Calculated properties

Compound; Symmetry; System; Method; Remark; Result
stannite-type Cu₂CdSnSe₄; -; Ta-on-Sn substitution (Ta_Sn), 1 of 4 replaced; r2SCAN+rVV10; doubtful: the moment doesn't fit the electron count, so bands are partly filled on this k-mesh; "M_tot per cell 0.556 Bohr magnetons; largest local magnetic moment (spin contribution) 0.316 Bohr magnetons"
tetragonal MnAg₃S₄; I4̄2m, tetragonal; (100) slab, t_film = 11.2 Å; PBEsol; -; calculated E_gap 0.00 eV
tetragonal Hf₂PdAu₃; P4mm, tetragonal; -; PBEsol; -; calculated E_gap 0.00 eV
tetragonal Zr₂TiO₆; P4₂/mnm, tetragonal; (100) slab, t_film = 4.8 Å; LDA; -; electron affinity χ 4.35 eV
tetragonal Ti₄NbN₄; I4/m, tetragonal; (100) slab, t_film = 13.3 Å; r2SCAN; -; surface formation energy 2.42 J m-2
monoclinic AgCu₂; Cm, monoclinic; neutral Cu antisite on the Ag site (Cu_Ag) (site 1 of 3), in the copper-rich limit, using a cell of 36 atoms; r2SCAN; -; E_f 0.36 eV
CaPdAuAg; I-4m2; -; PET-OMat-S (machine-learned potential); -; "C44 44.64 GPa; Poisson's ratio (Hill) 0.314; longitudinal sound velocity vl (polycrystalline) 3.610 km s⁻¹; polycrystalline transverse sound velocity 1.879 km s⁻¹; Debye characteristic temperature from elastic data 233.7 K"
orthorhombic Ru₅CuAl₆; Immm, orthorhombic; -; r2SCAN; -; "unit-cell parameter a 4.192 Å; length of lattice vector b 6.030 Å; cell length c 12.53 Å"
ordered SnS₁.₅Te₀.₅; -; N-on-S substitution (N_S) (site 2 of 3) in a sheet, 1 of 18 replaced; PET-OMat-S (machine-learned potential); -; substitution energy E_sub 1.87 eV
RbMoCl6; R-3m; -; SevenNet-0 (machine-learned potential); doubtful: it relaxed to a cell whose proportions differ from the given one's by over 8%; mean atomic volume 31.8 Å^3/atom
monoclinic In₂Ga₄P₅Sb; Cm, monoclinic; Sn-on-Ga substitution (Sn_Ga) (site 4 of 4), 1 of 12 replaced; r2SCAN; -; "calculated largest gap near EF 0.662 eV; calculated energy of the lowest unoccupied state relative to the highest occupied state 0.000 eV"
β-Sr₂GeN₂; -; (110) slab, t_film = 4.8 Å; r2SCAN; -; "mean nearest-neighbour (NN) spacing 2.099 Å; film thickness (nucleus to nucleus) 4.624 Å; minimum distance between any two atoms 1.812 Å"
In3Ga5N8; Cm; Ge substituting for In (site 2 of 3), 1 in 6; r2SCAN+D3(BJ); -; substitution energy E_sub 0.66 eV
monoclinic Sr₄IrPd; C2/c, monoclinic; (001) slab, t_film = 12.8 Å; r2SCAN; -; calculated E_gap 0.00 eV
2H-VSe₂; -; neutral interstitial Se (Seᵢ), in the vanadium-rich limit, using a cell of 24 atoms; r2SCAN+D3(BJ); -; E_f 4.27 eV
cubic SrAuP; P2₁3, cubic; (110) slab, t_film = 9.3 Å; r2SCAN; -; valence band maximum below the vacuum level 2.57 eV
Al4P3As; P3m1; Si substituting for As, 1 in 4; r2SCAN; -; "unit-cell parameter a 3.886 Å; cell length c 12.90 Å; mean dopant–neighbour distance over the 4 closest atoms 2.432 Å; relative change in volume per atom 0.064 %"
tetragonal YScSb; P4/nmm, tetragonal; -; PBEsol; -; "N(E) within ~0.2 eV of EF 0.857 states/eV per atom; Hill-averaged shear modulus GH 44.77 GPa; Young's modulus E in the Hill approximation 112.3 GPa; C11 118.5 GPa; C12 60.78 GPa; C13 42.96 GPa"
tetragonal In₂Al₂NAs₃; P4̄m2, tetragonal; -; HSE06; -; calculated E_gap 0.48 eV
cubic Co₇Si; Fm3̄m, cubic; Ge-on-Si substitution (Ge_Si), 1 of 4 replaced; PBEsol; -; "unit-cell parameter a 6.934 Å; mean dopant–neighbour distance over the 12 closest atoms 2.483 Å; relative change in volume per atom 0.759 %"
HfAuN; Pmmn; (010) surface, 10.1 Å film; PET-OMat-S (machine-learned potential); doubtful; surface formation energy 1.36 J m-2
TiNbMo6; Amm2; neutral Ti-on-Mo antisite (site 4 of 4), 32-atom cell; r2SCAN+SOC; -; N(E) within ~0.4 eV of EF 0.677 states/eV per atom
monoclinic KCr₅Se₈; C2/m, monoclinic; neutral missing Cr atom (v_Cr) (site 2 of 3), supercell size: 28 atoms; r2SCAN+rVV10; doubtful: the moment doesn't fit the electron count, so bands are partly filled on this k-mesh; "M_tot per cell 24.22 Bohr magnetons; largest local magnetic moment (spin contribution) 3.072 Bohr magnetons"
tetragonal MoCuAl₄; I4/mmm, tetragonal; Cd-on-Al substitution (Cd_Al), 1 of 16 replaced; PBEsol; -; substitution energy E_sub 0.81 eV